Simulation summary

1. clean Cu(111), surface Cu atom (bonded to 9 Cu, and to Sb of the adsorbate; level with the adsorbate-free surface's top heavy atom; one of 2 alike) beside intact adsorbed Sb(NMe2)3, coverage 1.14 × 10¹⁴ cm⁻²: r2SCAN+rVV10 Cu-Cu bond length (min) 2.47 Å, length of the longest copper–copper bond 2.62 Å, surface–adsorbate Cu–Sb bond length 2.63 Å